crystal, space group, system, theory, remark, result
rhombohedral Sc7NiCl12, "R-3, #148", -, DFT (PBEsol), "doubtful: the moment doesn't fit the electron count, so bands are partly filled on this k-mesh", maximum local spin moment 0.361 μ_B
rhombohedral RuTlF6, "R-3, #148", "cobalt-for-ruthenium substitution (Co_{Ru}), site fraction 1/4", RS-DDH, doubtful, calculated largest spacing between adjacent energy levels near the Fermi level 2.041 eV
trigonal TaMn3, "P3m1, #156", "neutral missing tantalum atom (v_{Ta}) (next to 12 Mn and 4 Ta), tantalum-rich, 36 atoms/cell", DFT (r2SCAN), "not the ground state; doubtful: the cells may be in different spin or electronic states, so their differences needn't come from the stated change", defect formation enthalpy ΔHf 3.22 eV
FrLuS2, -, "(11-20) film, about 8 Å thick (on the ordered crystal's own axes)", hybrid DFT (HSE06), -, VBM depth below vacuum 4.74 eV